Task: estimate the SG4 result for a (10-10) film of SrPt2CuSi2 (about 11 Å thick (on the ordered crystal's own axes)).
Answer: work function 4.44 eV

Task: estimate the DFT (r2SCAN) result for the NbFeNi2 (100) surface [#139] (5.4 Å slab).
Answer: work function 4.36 eV